First-principles data

SrCa₃Rh₆Zn₂ [#160]
functional: GGA-PBEsol
formation energy: -0.4 eV/atom

TiNbRu3Al [Amm2]
functional: HSE
formation energy: -0.9 eV/atom

ZrMo₂C [#194]
functional: SCAN+rVV10
remark: doubtful: it includes the strain energy of another functional's geometry
formation energy: 0.0 eV/atom

VTa4MoC6 [P-3m1]
functional: r²SCAN
formation energy: -0.6 eV/atom

In₂IBr [#2]
functional: DFT-LDA
remark: doubtful: it includes the strain energy of another functional's geometry
formation energy: -0.6 eV/atom

Ga₂AlNAs₂ [#119]
functional: SOGGA11
formation energy: -0.1 eV/atom

La₂CuGaAl₆ [#99]
functional: PET-OMat-S (machine-learned potential)
formation energy: -0.5 eV/atom

Pb₂GeSi [#24]
functional: HSE
remark: doubtful: it includes the strain energy of another functional's geometry
formation energy: 0.3 eV/atom

WRu₂Cu [#225]
functional: GGA-PBEsol
formation energy: 0.1 eV/atom

Zn4SSeTe2 [Pmm2]
functional: GGA-PBEsol
formation energy: -0.3 eV/atom

Ba₅SnS₆ [#12]
functional: GGA-PBEsol
formation energy: -1.9 eV/atom

MgCdSeS [#1]
functional: PET-MAD-S 1.6 (machine-learned potential)
formation energy: -1.1 eV/atom

Zn2In2O5 [R3m]
functional: SCAN+rVV10
remark: doubtful: it includes the strain energy of another functional's geometry
formation energy: -1.7 eV/atom

Ta₂Nb₂CN₃ [#25]
functional: SCAN
remark: doubtful: it includes the strain energy of another functional's geometry
formation energy: -1.1 eV/atom

Sc2Ru3In [Cmmm]
functional: PET-MAD-S 1.6 (machine-learned potential)
formation energy: -0.4 eV/atom

Pt₃SeS₅ [#146]
functional: MS2
remark: doubtful: it includes the strain energy of another functional's geometry
formation energy: -0.3 eV/atom

MgZn₂Ge₃As₆ [#5]
functional: HSE
formation energy: -0.2 eV/atom

CdHg₃S₃Te [#160]
functional: r²SCAN
formation energy: -0.3 eV/atom

BaCaIn₂AsP [#12]
functional: GGA-PBEsol
formation energy: -0.7 eV/atom

HfCoGa₅ [#123]
functional: r²SCAN
formation energy: -0.4 eV/atom

Ta2WN3 [Amm2]
functional: DFT-LDA
remark: doubtful: it includes the strain energy of another functional's geometry
formation energy: -1.5 eV/atom

K2Pd3Te4 [Fmmm]
functional: HSE
formation energy: -0.8 eV/atom

WNbZrSnS₈ [#2]
functional: r²SCAN
formation energy: -1.0 eV/atom

GaAl3P3As [Pm]
functional: optB88-vdW
formation energy: -0.6 eV/atom

In₃Al₂Sb₂As₃ [#160]
functional: r²SCAN
formation energy: -0.3 eV/atom

HgZn3S4 [P-43m]
functional: r²SCAN
formation energy: -0.8 eV/atom

SnS2 [I-42d]
functional: DFT-LDA
remark: doubtful: it includes the strain energy of another functional's geometry
formation energy: -0.4 eV/atom
measured: SnS2 (berndtite, P-3m1): formation enthalpy = -149.8 kJ/mol (298 K)

HfTiPdCu [#99]
functional: HSE
remark: doubtful: it includes the strain energy of another functional's geometry
formation energy: -0.4 eV/atom

Hf₄AlC₂Te [#187]
functional: TM
formation energy: -0.8 eV/atom

BeHg₃SeTe₃ [#160]
functional: PET-OMat-S (machine-learned potential)
formation energy: -0.2 eV/atom

Mg₄ZnS₄Te [#82]
functional: GGA-PBEsol
formation energy: -1.2 eV/atom

PbSi2Ge2 [Cm]
functional: DFT-LDA
remark: doubtful: it includes the strain energy of another functional's geometry
formation energy: 0.2 eV/atom